3C-silicon carbide, defect pair of the hydrogen interstitial and boron replacing carbon, 3C polytype, charge +1, spin 1/2, about C2v symmetry, nucleus: Si with 3 C at 1.87 to 1.88 Å and 1 B at 2.01 Å, 2.01 Å from the atom with the most spin, mean of 2 alike; HSE06 hybrid DFT (remark: probably depends on the cell's size; the isotropic part lacks core polarization); isotropic part of the ²⁹Si hyperfine tensor: 9.43 MHz; anisotropic HF interaction constant b for ²⁹Si (defined by A∥ = a + 2b): -11.6 MHz
diamond cubic silicon (Fd$\bar{3}$m, cubic), substitutional sulfur, charge +1, spin 1/2, about Td symmetry, nucleus: Si with 4 Si at 2.35 to 2.36 Å, 4.5 Å from the atom with the most spin, mean of 6 alike; PBEsol on HSE06 geometries (remark: the isotropic part lacks core polarization); isotropic part of the ²⁹Si hyperfine tensor: -5.37 MHz; anisotropic HF interaction constant b for ²⁹Si (defined by A∥ = a + 2b): 0.06 MHz